| compound | system | method | remark | result |
|---|---|---|---|---|
| amorphous InGaZnO4 | O atom (bonded to 2 In and 2 Zn; 3.44 Å from the defect) at interstitial H (charge -1; as H on metal; nearest metals Zn at 1.6 Å, In at 2.0 Å, Zn at 2.5 Å, Zn at 2.5 Å and Ga at 3.0 Å) | LAK on r2SCAN geometries | such values missed their lab check; a learned potential made the glass; usually not the lowest form at this charge | quadrupole coupling C_Q of ¹⁷O 2.00 MHz |
| amorphous phase of In-Ga-Zn-O with 2:1:1 cation stoichiometry | O atom (bonded to 2 In and 1 Ga; 2.72 Å from the defect) at interstitial H (charge -1; as H on metal; nearest metals Ga at 1.6 Å, Zn at 2.4 Å, In at 2.7 Å, In at 3.3 Å and In at 3.3 Å) | r²SCAN | such values missed their lab check; a learned potential made the glass; usually not the lowest form at this charge | quadrupole coupling C_Q of ¹⁷O 4.78 MHz; field-gradient asymmetry η 0.49 |